First-principles data

We ran PET-OMAD-S (machine-learned potential) on TaNb₂B₆ (R3̄m) and found that its elastic constant C44 is 221.7 GPa, its Poisson's ratio (Hill average) is 0.209, its longitudinal speed of sound in a polycrystal is 7.604 km/s, its transverse speed of sound in a polycrystal is 4.612 km/s and its elastic Debye temperature is 727.3 K.
We ran HISS on TaGeSi (C2/c) and found that its theoretical band gap is 0.0 eV. When TaGeSi (phase not stated) is measured, the band gap is 0 eV (metallic, no gap).
When ScBiOS₂ (Ima2) is calculated with r2SCAN, the volume is 19 Å³ per atom.
When Li₆S₂Se (I4/mmm) is calculated with r2SCAN, the hole mass (harmonic mean over directions) is 0.748 m_e.
When HgAs₂S₄ (C2/m) is calculated with HSE06 (remark: doubtful: the result may have an error that comes from the set-up or the analysis), the mean distance from the As site to its first shell of neighbours is 2.625 Å.
When CaMg2CdO4 (Cmmm) is calculated with HSE06, the theoretical band gap is 3.8 eV.
We ran HSE06 on Ti₃Mo (P4/nmm) and found that its theoretical band gap is 0.0 eV.
When Cs₂WO₂S₂ (C2/c) (-0.75% biaxial strain in the (001) plane) is calculated with r2SCAN, the lattice constant a is 11.92 Å, the lattice constant b is 7.684 Å, the density is 4.466 g/cm³, the mean distance to the nearest neighbour is 2.268 Å, the shortest distance from W to its first shell of neighbours is 1.759 Å and the longest distance from W to its first shell of neighbours is 1.759 Å.
When Be₅STe₄ (R3m) is calculated with HSE06 (remark: without LO-TO splitting), the highest zone-center phonon frequency is 599 cm⁻¹.
We ran r2SCAN on BaCu2GeS3Se (P1) and found that its lattice constant a is 6.173 Å, its lattice constant b is 6.264 Å, its lattice constant c is 6.291 Å, its density is 4.617 g/cm³ and its mean distance to the nearest neighbour is 2.383 Å.
When Zn5NiO6 (C2/m) (+3% shear strain between [100] and [010]) is calculated with r2SCAN (remark: without LO-TO splitting), the highest zone-center phonon frequency is 529 cm⁻¹.
When CaLaAgGa (F4̄3m) is calculated with HSE06, the lowest optical phonon at the zone centre (negative if imaginary) is 71.57 cm⁻¹.
We ran PBEsol on Cs₂CaBrClI₂ (Immm) and found that its bulk modulus is 15 GPa.
When NiSn2 (Fm-3m) is calculated with PBEsol, the volume is 20 Å³ per atom.
We ran PBEsol on CsCd₄As₃ (P4/mmm) and found that its theoretical smallest direct gap is 0.153 eV.
We ran TM on cadmium metastannate (R3c) and found that its mean electron effective mass is 0.15 electron masses.